DFT results

HSE06 gives ordered Ba0.5Ca1.5Zn (P4mm) (remark: without LO-TO splitting) a maximum zone-center phonon frequency (no LO-TO splitting) of 167 cm^-1.
HSE06+D3(BJ) predicts that C2 Hg1 N2 (I-42d) (pressure: 2 GPa) has a calculated Eg of 6.0 eV.
GLLB-SC predicts that MgZnSe2 (I-42d) has a harmonic average of the effective mass of holes over crystal directions of 0.448 m_e.
r2SCAN predicts that Au1 Cu2 Ir1 (R3m) (at the lattice parameters of NiAuCu2) has a lowest zone-center optical phonon frequency (negative if imaginary) of 63.00 cm^-1.
LDA predicts that potassium dichloroiodate (KICl2) (R-3m) has a lowest zone-center optical phonon frequency (negative if imaginary) of 19.02 cm^-1.
SevenNet-l3i5 (machine-learned potential) predicts that zinc-blende cadmium selenide (uniaxial [110] strain of +3%, laterally clamped) (remark: without LO-TO splitting) has a maximum zone-center phonon frequency (no LO-TO splitting) of 155 cm^-1. Measurements on unstrained CdSe (zincblende, F-43m) find a zone-centre TO phonon of 169 cm⁻¹ (300 K).
PBEsol predicts that Hf1 Li2 Na2 Te4 (C222) (remark: doubtful) has a harmonic average of the effective mass of holes over crystal directions of 3.339 m_e.
mBJ predicts that Si4C3Ge (I-42m) (+1.6% uniaxial strain along [001], other dimensions held) has a calculated Eg of 0.8 eV.
HSE06 gives manganese(II) oxide (MnO) (Cmc21) (-3% equibiaxial strain in (001), other strain components zero) a max. Γ phonon freq. (computed cell) of 550.1 cm^-1, a maximum spin magnetic moment on a single atom of 4.144 μB, an E_strain of 19.63 meV/atom and a half-trace of the in-plane stress tensor (compression negative) of -8.218 GPa. As measured, unstrained MnO (Fm-3m) has an ordered moment of 5 μB (for Mn, neutron diffraction).
PBEsol gives Fe5 Ga1 (C2/m) (uniaxial [010] strain of +2.4%, laterally clamped) (remark: without LO-TO splitting) a maximum zone-center phonon frequency (no LO-TO splitting) of 327 cm^-1.
r2SCAN+rVV10 predicts that Rb2GeF4Br2 (I4/mmm) (+1.5% biaxial strain in the (100) plane) has an E_strain of 1.314 meV/atom and a half-trace of the in-plane stress tensor (compression negative) of 0.565 GPa.
r2SCAN predicts that stannite-type Cu2HgSnS4 (uniaxial [100] strain of -2.4%, laterally clamped) has a lowest zone-center optical phonon frequency (negative if imaginary) of 41.30 cm^-1.